Task: estimate the r2SCAN+rVV10 result for MoTe2O7 (space group #14).
Answer: density ρ 5.34 g/cc, energy relative to the most stable decomposition products 22 meV atom⁻¹ and E_coh per atom 4.59 eV atom⁻¹